Computed values

When CoDy5Sb2 (space group Pnma) is calculated with r2SCAN+rVV10, the density of states at the Fermi level is 0.42 per eV per atom.